DFT results

At the LAK on r²SCAN geometries level, a Ga atom (neighbours O at 1.87, 1.91 and 1.94 Å; nearest metal Zn at 2.85 Å; 3.33 Å from the defect) with the most spin in its sphere at an O vacancy holding one H (charge 0; as H on metal; the missing O was bonded to 2 Ga and 2 Zn; nearest metals Zn at 1.9 Å, Ga at 2.0 Å, Zn at 2.4 Å, Ga at 2.4 Å and Zn at 3.4 Å) in non-crystalline Ga-Zn oxide of metal composition Ga:Zn = 2:1 (remark: a learned potential made the glass; it may ionize in a larger cell; this form is never the stable one in HSE06) shows a s-like net spin within the atom's PAW radius of 0.145 electrons, a np↑ − np↓ within the atomic PAW sphere of 0.078 electrons and a d spin density integrated over the atom's PAW sphere of 0.009 electrons.
At the LAK on r²SCAN geometries level, a Ga atom (neighbours O at 1.83, 1.84 and 1.90 Å; nearest metal Zn at 2.91 Å; 1.83 Å from the defect) with the most spin in its sphere at an O vacancy (charge +1; the missing O was bonded to 1 In and 2 Ga; nearest metals Ga at 1.8 Å, In at 2.0 Å, Ga at 2.2 Å, Zn at 3.0 Å and In at 3.2 Å) in amorphous In-Ga-Zn oxide (In:Ga:Zn = 2:3:1) (remark: a learned potential made the glass; this form is never the stable one in HSE06) shows a s-like net spin within the atom's PAW radius of 0.069 electrons, a np↑ − np↓ within the atomic PAW sphere of 0.094 electrons and a d spin density integrated over the atom's PAW sphere of 0.011 electrons.
According to LAK on r²SCAN geometries, an In atom (neighbours O at 2.01, 2.05, 2.07 and 2.08 Å; nearest metal Ga at 3.16 Å; 3.41 Å from the defect) at an O vacancy holding one H (charge 0; as H on metal; the missing O was bonded to 3 Ga; nearest metals Ga at 1.8 Å, Ga at 2.1 Å, Ga at 2.3 Å, Zn at 2.8 Å and Ga at 3.1 Å) in amorphous multicomponent oxide with In, Ga and Zn cations in a mole ratio of 1:4:1 (remark: a learned potential made the glass; this form is never the stable one in HSE06) has a s-like net spin within the atom's PAW radius of 0.004 electrons, a np↑ − np↓ within the atomic PAW sphere of 0.001 electrons and a d spin density integrated over the atom's PAW sphere of 0.000 electrons.
According to r²SCAN, an H atom (neighbours Zn at 1.64 Å (which has 3 O), Zn at 1.80 Å (3 O); nearest O at 2.85 and 2.92 Å) at an O vacancy holding one H (charge 0; as H on metal; the missing O was bonded to 1 In and 3 Zn; nearest metals Zn at 1.8 Å, Zn at 2.3 Å, Zn at 2.3 Å, In at 3.1 Å and Zn at 3.6 Å) in amorphous multicomponent oxide with In, Ga and Zn cations in a mole ratio of 2:1:2 (remark: a learned potential made the glass; this form is never the stable one in HSE06) has a s-like net spin within the atom's PAW radius of 0.018 electrons.
According to HSE06 on r²SCAN geometries, an O atom (neighbours Ga at 1.90 Å (which has 3 O), Ga at 1.95 Å (4 O), Zn at 1.99 Å (4 O), Zn at 2.15 Å (4 O); 1.58 Å from the defect) at an O vacancy (charge +1; the missing O was bonded to 2 Ga and 1 Zn; nearest metals Ga at 1.6 Å, Ga at 2.0 Å, Zn at 2.4 Å, Zn at 3.1 Å and Zn at 3.2 Å) in non-crystalline Ga-Zn oxide of metal composition Ga:Zn = 1:1 (remark: a learned potential made the glass; this form is never the stable one in HSE06) has a s-like net spin within the atom's PAW radius of 0.006 electrons and a np↑ − np↓ within the atomic PAW sphere of 0.048 electrons.
At the HSE06 on r²SCAN geometries level, a Zn atom (neighbours O at 1.89, 1.93 and 1.98 Å; H at 1.74 Å; nearest metal Ga at 2.93 Å; 1.74 Å from the defect) at an O vacancy holding one H (charge 0; as H on metal; the missing O was bonded to 2 Ga and 1 Zn; nearest metals Ga at 1.8 Å, Zn at 2.0 Å, Ga at 2.2 Å, Ga at 2.6 Å and Ga at 2.8 Å) in non-crystalline Ga-Zn oxide of metal composition Ga:Zn = 5:1 (remark: a learned potential made the glass; it may ionize in a larger cell; this form is never the stable one in HSE06) shows a s-like net spin within the atom's PAW radius of 0.011 electrons, a np↑ − np↓ within the atomic PAW sphere of 0.016 electrons and a d spin density integrated over the atom's PAW sphere of 0.005 electrons.
According to r²SCAN, an In atom (neighbours O at 2.14, 2.15, 2.21, 2.21, 2.30 and 2.40 Å; nearest metal Ga at 3.14 Å; 4.56 Å from the defect) at an O vacancy holding one H (charge 0; as H on metal; the missing O was bonded to 2 Ga and 1 Zn; nearest metals Zn at 1.8 Å, Ga at 2.0 Å, Ga at 2.8 Å, Ga at 3.7 Å and Ga at 4.0 Å) in InGaZnO4 (amorphous, low density, 5.24 g/cm³) (remark: a learned potential made the glass; this form is never the stable one in HSE06) has a s-like net spin within the atom's PAW radius of 0.004 electrons, a np↑ − np↓ within the atomic PAW sphere of 0.002 electrons and a d spin density integrated over the atom's PAW sphere of 0.001 electrons.
At the HSE06 on r²SCAN geometries level, an O atom (neighbours In at 2.08 Å (which has 4 O), In at 2.21 Å (5 O), In at 2.32 Å (6 O), In at 2.34 Å (4 O); 3.19 Å from the defect) at an O vacancy holding one H (charge 0; as H on metal; the missing O was bonded to 1 In and 3 Zn; nearest metals Zn at 2.0 Å, Zn at 2.0 Å, In at 2.2 Å, Zn at 2.8 Å and In at 3.0 Å) in amorphous multicomponent oxide with In, Ga and Zn cations in a mole ratio of 3:1:1 (remark: a learned potential made the glass; it may ionize in a larger cell; this form is never the stable one in HSE06) shows a s-like net spin within the atom's PAW radius of 0.015 electrons and a np↑ − np↓ within the atomic PAW sphere of 0.104 electrons.